Simulation summary

formula, case, functional, remark, C_Q (e²qQ/h) of ¹¹⁵In [MHz], quadrupole asymmetry parameter η
"a-InGaZnO4 (low density, 5.24 g/cc)", "In atom (with a share of the trapped electrons; neighbours O at 2.12, 2.14 and 2.34 Å; nearest metal Zn at 2.82 Å; 1.46 Å from the defect) at an O vacancy (charge 0; the missing O was bonded to 2 In and 2 Zn; nearest metals In at 1.5 Å, Zn at 2.3 Å, In at 2.3 Å, Zn at 3.3 Å and Ga at 3.4 Å)", r2SCAN, "such values missed their lab check, which had only other elements; a learned potential made the glass", 400, 0.64